GaN, W_Ga, q = +3; r²SCAN; off-center displacement of W: 0.03 Å